Compound & Space group & System & Method & Result \\
\hline
In$_{4}$GaP$_{3}$As$_{2}$ & Imm2, No. 44 & +2% biaxial strain in the (001) plane & DFT-PBEsol & energy relative to the unstrained cell 5.287 meV/atom; mean in-plane stress, positive in tension 1.661 GPa \\
TaRe$_{2}$S$_{4}$Se$_{2}$ & P3m1, No. 156 & - & rev-vdW-DF2 & formation energy -0.5 eV per atom \\
GdGa$_{2}$ & P6/mmm, No. 191 & +3% uniaxial strain along [1-100], other dimensions held & DFT-r2SCAN & net magnetic moment 2.4 μB per atom \\
Hf$_{3}$WCo$_{2}$Ge$_{3}$ & Amm2, No. 38 & - & DFT-PBEsol & volume 15 Å³ per atom \\